Tl₂Fe₃S₄ (space group Ibam), (101) surface, S-terminated, with S beneath, from the bulk band edges | DFT-HSE06 | surface ionization energy 5.17 eV
HfFeZn₂ (space group Cmcm) | r2SCAN + spin-orbit coupling | magnetic anisotropy constant 1.74 MJ/m³ | magnetic anisotropy energy 0.67 meV per magnetic atom | magnetic anisotropy field 12 T | magnetic hardness parameter 3.98 | bound on the energy product 28 kJ/m³
cubic perovskite lead manganite | DFT-r2SCAN | Curie Weiss temperature -20 K
Lu2TiO5 (space group Pnma) | DFT-r2SCAN | hole polaron mass 7.4 m_e
cubic diamond (carbon), Si at a substitutional site (Si(C)), in the growth that favours it most | r2SCAN with HSE06 band edges | formation energy with Fermi level at valence band top (charge 0) 5.03 eV
Mg₃Ru₂Ga₃ (space group P-62m) | DFT-r2SCAN | elastic constant (C44) 13.0 GPa
FeAuTe₄ (space group C2/m) | r2SCAN + spin-orbit coupling | magnetic anisotropy constant 0.92 MJ/m³ | magnetic anisotropy energy 0.88 meV per magnetic atom | magnetic anisotropy field 11 T | magnetic hardness parameter 5.30 | bound on the energy product 8 kJ/m³
4H-SiC/amorphous Al₀.₇Be₀.₃O₁.₃₅ interface | DFT-r2SCAN (remark: a learned potential made the glass) | insulator density 2.728 g/cm³ | insulator's optical permittivity 2.605